| Crystal | Case | Functional | Remark | Harmonic arsenic–oxygen stretch constant for the 3 closest oxygen atoms [eV/Å²] | Radial spring constant between arsenic and the 4th to 6th closest oxygen atoms [eV/Å²] |
|---|---|---|---|---|---|
| bixbyite indium(III) oxide | interstitial As atom, charge +3 | hybrid DFT (HSE06) | rough, as an atom is too loosely held to be harmonic | 15.6 | -0.3 |